{"formula": "IrRh2Al3", "sg": "No. 164", "xc": "vdW-DF-cx", "remark": "doubtful: it includes the strain energy of another functional's geometry", "alloy formation enthalpy from the Pm-3m parent compounds IrAl and RhAl [meV/atom]": -4.953}